Simulation summary

| compound | case | theory | normal kinetic energy of the Al atom at 73.67 fs [eV] | normal kinetic energy of the Al atom at 91.44 fs [eV] | normal kinetic energy of the Al atom at 112.44 fs [eV] |
|---|---|---|---|---|---|
| (110)-oriented aluminum with 1.1 × 10¹⁴ oxygen atoms/cm² added to its bare surface | recoil ejection of Al from the surface, kick along the outward normal to Al, 6 Al-Al and 1 Al-O bonds to the surface, 0.43 Å below the highest atom, 0.90 nm² cell at 0 K, one trajectory at 5.551 eV recoil | r²SCAN molecular dynamics | 1.21 | 0.91 | 0.71 |